DFT-r2SCAN run on SnNbS2 (space group #187) finished: transparency bandwidth above the lowest plasmon energy = 0.00 eV, spectral bandwidth of optical hyperbolicity = 0.30 eV, chroma = 7, L* = 70, colour coordinate a* = 6, b* = -4